DFT results

Cs2TlBaBr5 (space group Cmc21, #36) by r2SCAN+rVV10 => formation energy -1.91 eV/atom
Cs2TiOF4 (space group Cmcm) by DFT-r2SCAN => formation energy -3.33 eV/atom
HfPd5Al4 (space group P4/mmm, #123) by DFT-r2SCAN => formation energy -0.84 eV/atom
Cs2LaYSe4 (space group P-3m1) by r2SCAN+rVV10 => formation energy -2.06 eV/atom
Y3MgAg (space group Cmcm, #63) by DFT-r2SCAN => formation energy -0.12 eV/atom
RbCaCrO4 (space group P21/m, #11) by r2SCAN+U => formation energy -2.39 eV/atom
Na6Pb3P4S16 (space group R3m, #160) by DFT-r2SCAN => formation energy -0.84 eV/atom
Dy7Ir2Te2 (space group Imm2, #44) by DFT-r2SCAN => formation energy -1.06 eV/atom
BaSrMgPd (space group R3m, #160) by r2SCAN+rVV10 => formation energy -0.31 eV/atom
Zr3Co3Si (space group C2/m, #12) by DFT-r2SCAN => formation energy -0.41 eV/atom
Rb3HoTm2S6 (space group C2/m, #12) by r2SCAN+rVV10 => formation energy -2.18 eV/atom
Ti3Pd4Al (space group Pmma, #51) by DFT-r2SCAN => formation energy -0.62 eV/atom
ammonium tin tribromide (space group R3, #146) by r2SCAN+rVV10 => formation energy -0.64 eV/atom
Mg5NbIr6 (space group Immm, #71) by DFT-r2SCAN => formation energy -0.49 eV/atom
MgPd6Ga (space group Cmmm, #65) by DFT-r2SCAN => formation energy -0.46 eV/atom
BaNiIn4 (space group Pmma, #51) by DFT-r2SCAN => formation energy -0.39 eV/atom